DFT results

r2SCAN run on ThTaN3 (space group Pm-3m, no. 221) finished: clamped-ion dielectric permittivity ε(∞) = 16.58, lowest zone-centre optical mode frequency = -326 cm^-1, frequency of the highest optical mode at the Γ point (LO–TO splitting included) = 813 cm^-1